crystal	space group	theory	density of states within about 0.2 eV of the Fermi level [states/eV per atom]
CaPdGa2Ge	I4mm	r2SCAN+SOC	0.293